Calculated properties

SevenNet-l3i5 (machine-learned potential) gives Cs2GeF2Cl4 in I4/mmm (+1% biaxial strain in the (001) plane) a total energy per atom referenced to zero strain of 0.157 meV per atom and a mean biaxial stress (tension positive) of 0.082 GPa.
MS-PBEl gives Cs2ZnF5 in P4/mmm (-1% biaxial strain in the (001) plane) a total energy per atom referenced to zero strain of 0.720 meV per atom and a mean biaxial stress (tension positive) of -0.317 GPa.
optB88-vdW predicts that rhombohedral BaBiO3 in R-3 (+3.38% shear strain between [1-100] and [0001]) (remark: doubtful: the cells may differ in a second way, such as a distortion that only some of them made, so their differences needn't come from the stated change) has a total energy per atom referenced to zero strain of 1.055 meV per atom and a tangential stress of 1.141 GPa.
HSE06 predicts that Ge2Sn3 in R3m (+4.5% biaxial strain in the (0001) plane) has a total energy per atom referenced to zero strain of 40.14 meV per atom and a mean biaxial stress (tension positive) of 4.254 GPa.
HSE06 gives CSi$_{6}$Sn in P$\bar{4}$2m, tetragonal ((001) biaxial strain, ε$_{∥}$ = +2.4%, ε$_{⊥}$ = 0) a total energy per atom referenced to zero strain of 15.28 meV per atom and a mean biaxial stress (tension positive) of 5.265 GPa.
HSE06 gives HgGa4P4Te in R3m (-3.6% biaxial strain in the (0001) plane) a total energy per atom referenced to zero strain of 31.92 meV per atom and a mean biaxial stress (tension positive) of -6.504 GPa.
GFN1-xTB (tight binding) predicts that ordered In$_{0.25}$Al$_{0.75}$P in P3m1, trigonal (+6.75% [0001]/[1$\bar{1}$00] shear strain) has a total energy per atom referenced to zero strain of 8.210 meV per atom and a tangential stress of 1.709 GPa.
GFN1-xTB (tight binding) gives As$_{2}$BiGa$_{4}$P in I$\bar{4}$, tetragonal (under biaxial strain of -0.8% in the (110) plane) a total energy per atom referenced to zero strain of 1.024 meV per atom and a mean biaxial stress (tension positive) of -0.775 GPa.